Calculated properties

MS0 gives LiBa₄Bi₃O₁₂ [Im3̄m] (-1% uniaxial strain along [111]) a calculated smallest direct gap of 1.168 eV.
evGW@r2SCAN predicts that POCl3 [Pmn21] (at 4.5 GPa) has a calculated smallest direct gap of 8.749 eV and a median energy of the optical transitions of 14.58 eV.
evGW0@PBEsol gives Ba₃SSe₂ [P3̄m1] (+2% biaxial strain in the (11-20) plane, other dimensions held) a calculated smallest direct gap of 3.776 eV.
DFT-r2SCAN gives ordered Cd₀.₇₅Hg₀.₂₅Se [R3m] a calculated smallest direct gap of 0.421 eV.
DFT-HSE06 predicts that In₂Ti₂O₇ [C2/m] (-1% biaxial strain in the (001) plane) has a calculated smallest direct gap of 4.947 eV, an energy relative to the unstrained cell of 2.225 meV/atom and a mean in-plane stress, positive in tension of -2.278 GPa.
DFT (LDA) gives C₁₈H₁₂N₆NiS₄ [P1̄] a calculated smallest direct gap of 0.957 eV.
GW (G0W0 from LDA) predicts that InSH [Pm] has a calculated smallest direct gap of 2.741 eV.
DFT-HSE06 predicts that Sc₂In₂AlN₅ [R3m] has a calculated smallest direct gap of 2.733 eV and a hole mass (harmonic mean over directions) of 0.568 m_e.